Compound; Symmetry; Method; Volume [Å³/atom]
Cu5Au2; C2/m, #12; GGA-PBEsol; 13.1
WTaS4; Cm, #8; PBE+D3(BJ); 17.9